1. glassy SiN1.333, ruthenium at an interstitial site (Ru_i), site average: HSE06 (remark: this method failed its lab check in oxides; a learned potential made the glass; often metastable) transition level above valence band (+3/+2) -0.10 eV, transition level below conduction band (+3/+2) 4.31 eV
2. amorphous GeO2, interstitial Na, mean over sites: HSE06 (remark: this method failed its lab check; a learned potential made the glass; only 2 of 6 sites gave a value) transition level above valence band (+1/0) 5.17 eV, transition level below conduction band (+1/0) 0.11 eV
3. glassy In2O3, substitutional boron on the indium site (BIn), site average: r2SCAN (remark: the same calculation in HSE06 failed its lab check; a learned potential made the glass) transition level above valence band (+1/0) 0.24 eV
4. amorphous ZrO2, Ir on Zr's site, mean over sites: r2SCAN (remark: the same calculation in HSE06 failed its lab check; a learned potential made the glass) transition level above valence band (+1/0) 1.25 eV, transition level above valence band (0/-1) 1.79 eV, transition level above valence band (-1/-2) 2.74 eV, transition level above valence band (-2/-3) 2.68 eV, transition level above valence band (+1/-1) 1.52 eV, transition level above valence band (-1/-3) 2.71 eV